DFT results

Task: estimate the HSE result for NiV2O6 [C2/c] (remark: doubtful: two programs disagree under PBEsol).
Answer: calculated max. energy gap near EF 4.095 eV and calculated energy gap between occupied and unoccupied states 4.095 eV